DFT results

1. rhombohedral Ca₂Ni₃Ga (space group R3̄m): r2SCAN+rVV10 density of states within about 0.2 eV of the Fermi level 0.508 states/eV per atom
2. hexagonal Au₂InGa₂ (space group P6₃/mmc): PBEsol density of states within about 0.2 eV of the Fermi level 0.327 states/eV per atom
3. Cu6Ga (space group R-3m), on the lattice of Cu6Pb: PBEsol density of states within about 0.2 eV of the Fermi level 0.339 states/eV per atom, elastic constant C11 152.7 GPa, elastic constant C12 66.03 GPa, elastic constant C13 36.91 GPa, elastic constant C33 26.93 GPa, elastic constant C44 23.26 GPa
4. monoclinic nickel germanide (space group C2/m): LDA density of states within about 0.2 eV of the Fermi level 0.395 states/eV per atom, mean Fermi velocity 5.607 10⁵ m/s
5. CuInSe2 (space group R-3m): PBEsol+D3(BJ) density of states within about 0.2 eV of the Fermi level 0.502 states/eV per atom, mean Fermi velocity 4.941 10⁵ m/s
6. trigonal PtCo₂Pd (space group P3m1): LDA density of states within about 0.2 eV of the Fermi level 0.878 states/eV per atom, mean Fermi velocity 3.822 10⁵ m/s, spin polarisation near the Fermi level -47.29 %, largest spin moment on one atom 1.780 μB, orbital moment of the most magnetic element 0.102 μB
7. monoclinic Ag₃Al₅ (space group Cm), -1% (001) biaxial strain: LDA density of states within about 0.2 eV of the Fermi level 0.258 states/eV per atom
8. Ta4InC2As (space group P-6m2): AM05 density of states within about 0.2 eV of the Fermi level 0.381 states/eV per atom
9. orthorhombic Mn₂Nb₂Cr₃Ru (space group Pmmm): PBEsol (remark: doubtful) density of states within about 0.2 eV of the Fermi level 0.684 states/eV per atom, spin polarisation near the Fermi level 47.44 %, shear modulus (Hill average) 100.9 GPa, Young's modulus (Hill average) 257.4 GPa, largest spin moment on one atom 2.909 μB, Poisson's ratio (Hill average) 0.275
10. CoNi2Al (space group P4/mmm): LDA density of states within about 0.2 eV of the Fermi level 1.123 states/eV per atom, mean Fermi velocity 2.187 10⁵ m/s, spin polarisation near the Fermi level -46.48 %, largest spin moment on one atom 0.988 μB, magnetocrystalline anisotropy (positive for an easy axis) 0.093 meV/atom, magnetocrystalline anisotropy per volume (positive for an easy axis) 1.417 MJ/m³
11. rhombohedral ordered W₀.₅Mo₀.₅N (space group R3̄m): LDA density of states within about 0.2 eV of the Fermi level 0.750 states/eV per atom, mean Fermi velocity 4.974 10⁵ m/s
12. monoclinic Fe₂Pt (space group C2/m): LDA density of states within about 0.2 eV of the Fermi level 0.887 states/eV per atom, spin polarisation near the Fermi level -41.57 %, largest spin moment on one atom 2.787 μB
13. cubic Re₃Ir (space group Pm3̄m), +1% (001) biaxial strain: LDA density of states within about 0.2 eV of the Fermi level 0.736 states/eV per atom, mean Fermi velocity 5.551 10⁵ m/s
14. monoclinic FePt₂Ni (space group P2/m): r2SCAN density of states within about 0.2 eV of the Fermi level 0.662 states/eV per atom, mean Fermi velocity 4.498 10⁵ m/s, spin polarisation near the Fermi level -51.14 %, largest spin moment on one atom 3.246 μB
15. Ti2W3Ni (space group C2), at 8 GPa: PBEsol density of states within about 0.2 eV of the Fermi level 0.962 states/eV per atom
16. rhombohedral Lu₃IrO (space group R3̄c): OFR2 density of states within about 0.2 eV of the Fermi level 0.866 states/eV per atom